DFT results

| formula | space group | case | theory | remark | result |
|---|---|---|---|---|---|
| 2H-AlN | - | Li–vacancy defect pair (Li_Al–V_N), lowest formation energy configuration for each q | DD-r2SCAN | not checked against measurements | lowest principal value of the force dipole tensor at defect charge q = 0 (positive when it dilates the crystal) 3.9 eV; intermediate eigenvalue of the elastic dipole tensor in charge state 0 (positive for lattice expansion) 6.2 eV; largest principal value of the elastic dipole tensor in charge state 0 (positive for lattice expansion) 7.0 eV |
| substrate-free HfO2 film with a thickness of 4 cation layers, cut parallel to the (001) plane of the polar Pca21 crystal | - | P ∥ c, 2 H2O(ads) per face, 26 Å² cell | LDA on r2SCAN+rVV10 geometries | not checked against measurements; it may have no barrier to the lower form; sensitive to the arrangement of H; only metastable | E_vac(P+ face) − E_vac(P− face) -0.58 eV |
| two-atom system of uncharged Na and Ca in free space | - | state: lowest found, energy reference: free atoms | scalar-relativistic LDA | not checked against measurements | E_int at R = 2.6 Å 0.350 eV; E_int at R = 2.8 Å -0.009 eV; E_int at R = 3 Å -0.228 eV; E_int at R = 3.25 Å -0.364 eV |
| otherwise clean Si(001)-2×1, with one C atom just under the site | - | reaction H* + H* → H2(g) (recombinative desorption) at the two atoms of one dimer (Si-H and Si-H), 2.36 nm² cell | r2SCAN+rVV10 | this method missed its lab check on barriers; a lower path may exist | activation energy 2.62 eV; reverse barrier height with respect to the products in their adsorbed state 0.44 eV |
| filled skutterudite LaRu4Sb12 | - | r²SCAN geometry | DFT-r2SCAN | - | average carrier speed at the Fermi level 2.69 ×10⁵ m/s |
| amorphous SiO2 surface with an OH density of 4.1 nm⁻² | - | reaction O-H* + Ta(NMe2)5 → O-Ta(NMe2)4* + HNMe2 (Ta(NMe2)5 = pentakis(dimethylamido)tantalum) at a full inhibitor layer of acetic acid (bound by AcOH + OH* → C2H3O2* + H2O; 3.4 per nm²), 1.45 nm² surface unit cell, gas-phase pressure of 10 Pa | transition-state theory on HSE06-D3(BJ)//r2SCAN+rVV10 | not checked against measurements; one patch of a glass that a learned potential made; the slab has a lower form; with estimated vibrations | Arrhenius activation energy for reaction from the adsorbed state (250 °C) 1.69 eV; common logarithm of the forward reaction rate coefficient (per second, from the adsorbed state) at 250 °C -3.1; log10 of the probability of reaction per gas-surface collision at 250 °C -20.0 |
| amorphous Al2O3 surface with an OH density of 7.2 nm⁻² | - | MoO2Cl2 adsorbed on a full inhibitor layer of phenol (bound by phenol + OH* → C6H5O* + H2O; 3.6 per nm²), less one molecule per cell,, lateral cell area: 1.11 nm² | r2SCAN+rVV10 | one patch of a glass that a learned potential made; the slab has a lower form | d(O_ads–H_surf), shortest 1.91 Å; d(O_ads–Al_surf), shortest 1.99 Å; height of the precursor Mo atom above the topmost heavy atom of the undisturbed layer -2.2 Å; Bader net charge of the adsorbate -0.19 e |
| gas-phase ion-pair formation e⁻ + GeMe(vinyl) → Ge(vinyl)⁺ + CH3⁻ + e⁻ | - | - | r2SCAN-D4//ωB97X-D3(BJ) | not checked against measurements | thermodynamic energy threshold E_thr at 0 K 9.63 eV |
| B–Cl bond scission of BCl* to B* + Cl* over Mo(111) | - | - | harmonic transition-state theory on r2SCAN+rVV10//rev-vdW-DF2 | the same calculation in rev-vdW-DF2 missed its lab check on barriers; the saddle has no imaginary mode on a rigid slab; the saddle is mainly another motion than the bond's breaking | log₁₀ of the forward rate constant kf (s⁻¹) at 200 °C 12.6; log₁₀ of the forward rate constant kf (s⁻¹) at 300 °C 12.6; log₁₀ of the forward rate constant kf (s⁻¹) at 400 °C 12.6; log10 of the reverse reaction rate per site in s⁻¹ at unit coverages and 300 °C 3.5 |
| gas-phase reaction As(OtBu)3 → As(OtBu)2 + OtBu | - | - | a collision-limit estimate on r2SCAN-D4//PBE0-D3(BJ) | not checked against measurements | upper bound on log10(k∞/s⁻¹) at 200 °C -12.6; upper bound on log10(k∞/s⁻¹) at 300 °C -6.8; upper bound on log10(k∞/s⁻¹) at 400 °C -2.7 |
| delafossite CoPdO2 | - | r²SCAN geometry | PBEsol + Boltzmann transport with a constant relaxation time | the same calculation in r2SCAN missed its lab check on Hall coefficients for a constant mean free path; the mean Hall coefficient's sign depends on the scattering that is assumed; so anisotropic that a polycrystal's value can lie far from the mean; numerically unsure, as it hardly conducts in one direction | normal Hall coefficient at 295 K (low field along a, negative for n-type conduction) 14.0 ×10⁻¹⁰ m³/C; weak-field ordinary Hall constant at 295 K for a c-axis field (positive if hole-like) -1.89 ×10⁻¹⁰ m³/C; direction-averaged ordinary low-field Hall coefficient RH at 295 K (negative for electrons) 8.69 ×10⁻¹⁰ m³/C |
| dissociation of adsorbed Al(CH3)3 into adsorbed Al(CH3)2 and CH3 on Cl-precovered, Al-terminated θ-CuAl2(001) (5.5 Cl/nm²) | - | simulation cell of 1.46 nm² in the surface plane | harmonic transition-state theory on r2SCAN+rVV10//rev-vdW-DF2 | the same calculation in rev-vdW-DF2 missed its lab check on clean surfaces' barriers; the surface itself rearranges; the layer rearranges into a higher form than its reference, and a lower one may exist; may be too fast, as any rise to the separated fragments isn't counted | log₁₀ of the forward rate constant kf (s⁻¹) at 200 °C 2.9; log₁₀ of the forward rate constant kf (s⁻¹) at 300 °C 4.5; log₁₀ of the forward rate constant kf (s⁻¹) at 400 °C 5.5; log10 of the reactive sticking coefficient at 300 °C, neglecting site blocking by the layer -5.8 |
| tetragonal N1 Ti2 | P42/mnm, no. 136 | interstitial W atom (W_i) | DFT-r2SCAN | not checked against measurements; it pushes an atom of Ti off its site | impurity formation energy of W with μ_W = E_bulk(W) 6.50 eV |
| loss of one I atom from adsorbed SiClI3 to the surface, forming SiClI2* and I*, on Si-terminated TiSi2 (C54) (111) | - | - | harmonic transition-state theory on r2SCAN+rVV10//rev-vdW-DF2 | the same calculation in rev-vdW-DF2 missed its lab check on barriers | log₁₀ of the forward rate constant kf (s⁻¹) at 200 °C 10.3; log₁₀ of the forward rate constant kf (s⁻¹) at 300 °C 10.7; log₁₀ of the forward rate constant kf (s⁻¹) at 400 °C 11.1; log10 of the reverse reaction rate per site in s⁻¹ at unit coverages and 300 °C 0.2; log10 of the reaction probability per gas-surface collision at 300 °C -1.1 |
| InGaZnO4 in a low-density amorphous state at 4.75 g/cm³ | - | In atom (neighbours O at 2.10, 2.14, 2.15, 2.20, 2.24 and 2.42 Å; nearest metal In at 3.15 Å; 2.69 Å from the defect) at interstitial H (charge +1; as a hydroxyl; nearest metals In at 2.6 Å, In at 2.7 Å, Zn at 3.0 Å, Zn at 3.6 Å and Zn at 3.8 Å) | LAK on r2SCAN geometries | such values missed their lab check, which had only other elements; a learned potential made the glass | ¹¹⁵In NMR quadrupolar coupling parameter C_Q 237 MHz; η (EFG) 0.34 |
| the gas-phase reaction BH2F → BHF + H | - | - | a collision-limit estimate on r2SCAN-D4//PBE0-D3(BJ) | not checked against measurements | upper bound on log10(k∞/s⁻¹) at 200 °C -29.0; upper bound on log10(k∞/s⁻¹) at 300 °C -21.0; upper bound on log10(k∞/s⁻¹) at 400 °C -15.3 |
| gas-phase dissociative ionization e⁻ + AsH2(OSiMe3) → AsH(OSiMe3) + H⁺ + 2 e⁻ | - | - | PBE0-D3(BJ)//ωB97X-D3(BJ) | not checked against measurements | thermodynamic energy threshold E_thr at 0 K 16.46 eV |
| a shorted capacitor of wurtzite GaN (0001) between Hf(0001) electrodes | - | 8 cation planes thick, hcp Hf strained to fit the film, single domain, at the interface that the polarization points away from | r2SCAN+rVV10 | not checked against measurements; an interface reacted | d(outermost film cations–first electrode plane) 2.13 Å; Δz_buckling (first electrode layer) 0.00 Å; areal Bader charge density of the nearer half of the electrode 27.60 e/nm²; mean N Bader charge (outermost N sites of the film) -1.91 e; maximum height of the film's N atoms above its outermost cation plane 3.39 Å |
| O vacancy in a-Ga2O3 | - | site-averaged | HSE06 (relaxed in HSE06) + transition-state theory with r2SCAN prefactors | a learned potential made the glass; not checked against measurements | log10(rate/s⁻¹) at T = 100 °C, vacancy migration by the lowest-barrier single hop, charge +2 5.0; log10(rate/s⁻¹) at T = 250 °C, vacancy migration by the lowest-barrier single hop, charge +2 7.2; log10(rate/s⁻¹) at T = 400 °C, vacancy migration by the lowest-barrier single hop, charge +2 8.5 |
| bare Co(0001) surface | - | ordered monolayer of the carboxylic acid C12H24O2 (R-COOH → RCOO* + ½ H2, R = undecyl), surface density 3.81 molecules per nm², 1 in each cell | r2SCAN+rVV10 on rev-vdW-DF2 geometries | this kind of calculation missed its lab check; such changes were mostly too negative | coating-induced work function change -1.38 eV |
| cubic N1 Ti1 | Fm-3m, no. 225 | Cu_Ti at the unstable stacking fault along the 1/2[1-10] slip path on (110) | DFT-r2SCAN | not checked against measurements | E_seg at the site nearest the fault plane, negative for binding -0.806 eV |
| gas-phase dissociative electron attachment e⁻ + ZrCl2(OtBu) → ZrCl2 + OtBu⁻ | - | - | ωB97M-V//ωB97X-D3(BJ) | not checked against measurements | thermodynamic energy threshold E_thr at 0 K 3.62 eV |
| rutile-phase TiO2 containing 1 Mg in place of Ti and 1 vacant O site per 8 formula units | - | coherent epitaxial (101) film on SnO2, most stable of the arrangements tested, P1 structure | r2SCAN+rVV10 | not checked against measurements; for one orientation of the dopants | O contribution to the valence band maximum 0.97; normalized projection of the CBM onto Ti atoms 0.95; normalized projection of the CBM onto O atoms 0.05 |
| interstitial H near the interface of amorphous HfO2 on amorphous In3GaZn2O8 | - | 3.0 Å into the amorphous In3GaZn2O8 from interface 1, bonded to 1 O at charge +1, bonded to 1 Ga + 1 In at charge -1 | DFT-r2SCAN | one site in one model; shallow levels aren't counted | lowest-formation-energy charge state across the whole amorphous In3GaZn2O8 band gap 1 e |